Simulation summary

A B atom occupying a Zr lattice site (BZr) in m-ZrO$_{2}$ (charge -1, B relaxed off the site, like an interstitial beside a vacancy, no free-carrier scattering, 1e20 defects/cm³, axes a < b < c) was studied in r2SCAN + T-matrix and Boltzmann transport (remark: this method missed its lab check on dopants that give free carriers; the defect's scattering is probably a little low; the host's anharmonic force constants fit less well than usual), where its lattice thermal conductivity along the a axis at 300 K equals 8.23 W/mK, its phonon thermal conductivity in the b direction at 300 K equals 9.45 W/mK and its lattice thermal conductivity perpendicular to the ab plane at 300 K equals 7.41 W/mK.
Interstitial Si in wurtzite CdS (space group P63mc) was studied in DD-RSH-CAM, where its nearest-neighbour Si–S distance, charge state +2 equals 2.35 angstrom and its nearest-neighbour Si–S distance, charge state 0 equals 2.23 angstrom.
TiI/Ti$_{5}$Si$_{3}$(0001) with mixed Si/Ti termination was studied in rev-vdW-DF2 (remark: this method missed its lab check; some starts fell apart, so it may be short-lived), where its E$_{f}$ [reference phases: Ti(s), HI(g), H$_{2}$(g)] equals -2.55 eV.
Within PBE0-D3(BJ)//ωB97X-D3(BJ), gaseous InHMe2 (name: hydridodimethylindium) (remark: not checked against measurements) is found to have an IP_vert of 9.14 eV, a first adiabatic ionization energy of 8.24 eV, an electron affinity (adiabatic) of 0.32 eV and a VDE of the anion of 0.99 eV.
the reaction C6H6* → CHCHCHCHCHCH* on W(110) was studied in RPBE//rev-vdW-DF2 (remark: not checked against measurements), where its reaction energy for separately adsorbed reactants and products equals -0.34 eV.
Within PBEsol + Boltzmann transport with electron-phonon scattering, alpha-Zr (space group P6$_{3}$/mmc, No. 194) is found to have an a-axis phonon-limited resistivity at 295 K of 51.7 μΩ-cm, a ρ$_{ph}$ along the c axis at 295 K of 41.9 μΩ-cm, an electron-phonon resistivity ρ$_{e}$-ph at 295 K (inverse of the orientationally averaged conductivity) of 48.0 μΩ-cm and an electron mean free path λ at 295 K, from the ρλ product and the phonon-limited resistivity of 2.65 nm.
the gas-phase dissociative electron attachment e⁻ + ZrCl2(OMe) → ZrCl(OMe)⁻ + Cl was studied in PBE0-D3(BJ)//ωB97X-D3(BJ) (remark: not checked against measurements), where its thermochemical threshold at 0 K equals 4.44 eV.
Cleavage through a sheet of La on Al sites in the (111) plane of Al (space group Fm-3m, No. 225) (La areal density 3.63 nm⁻², i.e. 1 per 4 in-plane primitive cells, uncharged cell, interlayer spacing 2.30 Å at the cut) was studied in RPBE on rescaled r2SCAN geometries (remark: the same calculation in r2SCAN missed its lab check; the guests by themselves already part the crystal), where its relaxed ΔW$_{sep}$ per La atom (bulk-to-surface E$_{seg}$, negative if embrittling) equals -1.20 eV and its relative change in relaxed W$_{sep}$ vs. the pure crystal equals -44.4 %.